Computed values

Q: What does PBE give for Ag2GaAlO4 (space group #164)?
A: The unit-cell edge length a is 2.976 Å, the cell length c is 12.45 Å, the mass per unit volume is 6.548 g/cm3, the mean nearest-neighbour (NN) spacing is 2.017 Å and the mean interatomic distance between silver and its 2 nearest neighbouring atoms is 2.121 Å.

Q: What does PBEsol give for ordered Zn0.5Cd0.5O (space group #115)?
A: The unit-cell edge length a is 3.366 Å, the cell length c is 4.906 Å, the mass per unit volume is 6.268 g/cm3, the mean nearest-neighbour (NN) spacing is 2.036 Å and the mean interatomic distance between zinc and its 4 nearest neighbouring atoms is 1.985 Å.

Task: estimate the PBE+D3(BJ) result for a sheet of PtClBr (two layers, parallel, Br over Cl).
Answer: unit-cell edge length a 3.770 Å, mean nearest-neighbour (NN) spacing 2.560 Å, height difference Δz between the highest and lowest atoms 8.866 Å and centre-to-centre interlayer spacing 6.115 Å

Q: What does PBE give for CuZnO2 (space group #156)?
A: The unit-cell edge length a is 3.236 Å, the cell length c is 5.336 Å, the mass per unit volume is 5.521 g/cm3, the mean nearest-neighbour (NN) spacing is 1.970 Å and the mean interatomic distance between zinc and its 4 nearest neighbouring atoms is 1.990 Å.

Q: What does PBEsol give for Mn2Pt3Ni3 (space group #47)?
A: The unit-cell edge length a is 3.658 Å, the lattice constant b is 3.736 Å, the cell length c is 7.441 Å, the mass per unit volume is 14.23 g/cm3, the mean nearest-neighbour (NN) spacing is 2.573 Å and the mean interatomic distance between manganese and its 12 nearest neighbouring atoms is 2.620 Å.